compound & symmetry & system & functional & VBM depth below vacuum [eV] \\
\hline
YSc$_{3}$InN$_{5}$ (yttrium scandium indium nitride) & Imm2 & (010) surface plane, slab thickness = 4.6 Å & r2SCAN meta-GGA & 3.81 \\